* the reaction Ru(dmbd)* → Ru(CH3C(CH)C(CH2)CH3)* + H* on Ru(10-11), dmbd: 2,3-dimethylbutadiene: RPBE//rev-vdW-DF2 forward barrier E_a,fwd, referenced to the adsorbed reactant 0.60 eV